| crystal | space group | method | result | measured |
|---|---|---|---|---|
| In5GaAs3Sb3 | Pmm2 | PET-OMat-S (machine-learned potential) | shear modulus (Hill average) 21.66 GPa; Young's modulus (Hill average) 55.56 GPa; Poisson's ratio (Hill average) 0.283; Vickers hardness (empirical estimate) 3.270 GPa; longitudinal speed of sound in a polycrystal 3.657 km/s; transverse speed of sound in a polycrystal 2.013 km/s | - |
| MoS2 | C2/m | r2SCAN+rVV10 | shear modulus (Hill average) 35.01 GPa; Young's modulus (Hill average) 86.55 GPa; Poisson's ratio (Hill average) 0.236 | MoS2 (phase not stated): Young's modulus 270 GPa (single and few-layer) |